## hcp lead (P63/mmc)
DFT (PBEsol) results
density of states within about 0.2 eV of the Fermi level: 0.524 states/eV per atom
mean Fermi velocity: 12.02 10⁵ m/s

## rhombohedral Cu3Ni3Sn2 (R-3m), at 10 GPa
DFT (PBEsol) results
density of states within about 0.2 eV of the Fermi level: 0.389 states/eV per atom

## monoclinic PtSi2Ti (P21/m), +1.5% biaxial strain in the (001) plane
r2SCAN meta-GGA results
density of states within about 0.2 eV of the Fermi level: 0.304 states/eV per atom

## ZrTaSiGe (Pmm2)
LDA (VWN) results
density of states within about 0.2 eV of the Fermi level: 0.444 states/eV per atom

## MoTi2N3 (P-3m1)
DFT (PBE) results
density of states within about 0.2 eV of the Fermi level: 0.525 states/eV per atom
shear modulus (Hill average): 145.8 GPa
Young's modulus (Hill average): 375.6 GPa
elastic constant C11: 477.0 GPa
elastic constant C12: 169.2 GPa
elastic constant C13: 232.4 GPa

## rhombohedral CoRuSi2V2 (R-3m), -1% biaxial strain in the (0001) plane
DFT-LDA results
density of states within about 0.2 eV of the Fermi level: 0.932 states/eV per atom

## CrB-type calcium monosilicide (Cmcm), -3% uniaxial strain along [010]
r2SCAN meta-GGA results
density of states within about 0.2 eV of the Fermi level: 0.336 states/eV per atom
mean Fermi velocity: 3.733 10⁵ m/s

## hexagonal HPW (P-6m2), on the lattice of WPF
rev-vdW-DF2 results
density of states within about 0.2 eV of the Fermi level: 0.620 states/eV per atom

## tetragonal Co3FeMnNi3 (P-4m2), +2.4% biaxial strain in the (001) plane
DFT (PBEsol) results
density of states within about 0.2 eV of the Fermi level: 1.098 states/eV per atom
spin polarisation near the Fermi level: -5.70 %
largest spin moment on one atom: 2.857 μB
energy relative to the unstrained cell: 7.785 meV/atom
mean in-plane stress, positive in tension: 4.768 GPa

## rhombohedral Co3GePdSi3 (R3)
r2SCAN meta-GGA results
density of states within about 0.2 eV of the Fermi level: 0.426 states/eV per atom

## hexagonal S4TaV (P-6m2)
DFT-LDA results
density of states within about 0.2 eV of the Fermi level: 0.723 states/eV per atom
spin polarisation near the Fermi level: -17.49 %
largest spin moment on one atom: 0.670 μB

## trigonal CrHfN3Ta (P3m1), on the lattice of HfTiTaN3
DFT-LDA results
density of states within about 0.2 eV of the Fermi level: 0.381 states/eV per atom
spin polarisation near the Fermi level: -13.37 %
largest spin moment on one atom: 2.003 μB